| crystal | space group | system | method | remark | electron work function [eV] |
|---|---|---|---|---|---|
| MnFe7 | I4/mmm | (100) surface, 3.9 Å film | HSE06 | doubtful | 4.71 |
| Ti$_2$Au(001) | I4/mmm | d$_{slab}$ = 5.6 Å | r2SCAN-L | - | 3.97 |
| TiNbSi | P-62m | (10-10) surface, 11.7 Å film | r2SCAN+D3(BJ) | - | 4.11 |
| Co$_3$PtPd(11$\bar{2}$0) | R3m | d$_{slab}$ = 7.9 Å | LDA | - | 4.84 |
| CeOsSi$_3$(100) | I4mm | d$_{slab}$ = 6.2 Å | HSE06 | - | 4.31 |
| BaIn$_4$Sb$_2$(010) | C2/m | d$_{slab}$ = 7.6 Å | r2SCAN | - | 3.73 |
| Sc$_2$CuSe(001) | Cmcm | d$_{slab}$ = 11.6 Å | HISS | - | 3.21 |
| Zr2Ti2VN5 | I4mm | (110) surface, 4.4 Å film | r2SCAN | - | 2.47 |
| BaInAs(001) | Pnma | d$_{slab}$ = 9.5 Å | PBEsol | - | 3.56 |
| Ti$_6$PtGe$_2$(10$\bar{1}$0) | P$\bar{6}$2m | d$_{slab}$ = 12.4 Å | r2SCAN | - | 4.07 |
| AuAg | P-6m2 | (11-20) surface, 8.6 Å film | PBEsol | - | 4.68 |
| FeCoPdNi(110) | P4mm | d$_{slab}$ = 7.2 Å | HSE06 | - | 4.34 |
| Ta$_2$WMo$_2$S$_{10}$ | - | sheet | HISS | - | 6.24 |
| AuPd$_2$InSn$_2$(10$\bar{1}$0) | P$\bar{3}$m1 | d$_{slab}$ = 11.9 Å | HSE06 | - | 4.41 |
| MoCoGe | - | (001) film, with a thickness of about 14 Å, orientation given in the ordered crystal's own axes | PBEsol | - | 4.46 |
| YScSb$_2$ | - | (001) film, ~8 Å slab cut parallel to {110} of the cubic parent structure, with Bi occupying the outermost Sb sites | PBEsol | - | 4.04 |
| CoCu3Sn6 | P21/c | (001) surface, 4.6 Å film | PBEsol | - | 4.33 |
| Pd8CuIn2 | - | (100) film, about 13 Å thick (on the ordered crystal's own axes), with Sn for the outermost In | PBEsol | - | 4.58 |
| V$_3$W(110) | Fm$\bar{3}$m | d$_{slab}$ = 6.4 Å | r2SCAN | - | 4.91 |
| ScIrSn(10$\bar{1}$0) | P$\bar{6}$2m | d$_{slab}$ = 6.5 Å | HSE06 | - | 3.97 |
| Y$_3$PSb$_2$(100) | I4/mmm | d$_{slab}$ = 10.5 Å | r2SCAN | - | 3.88 |
| Zr3As2 | - | (001) film, about 10 Å thick, with Ti for the outermost Zr | PBEsol | - | 4.11 |
| Ti$_4$TaN$_4$(100) | I4/m | d$_{slab}$ = 10.0 Å | r2SCAN+D3(BJ)-ATM+SOC | - | 2.90 |
| Pd$_3$Bi(100) | Pmma | d$_{slab}$ = 11.7 Å | HSE06 | - | 4.51 |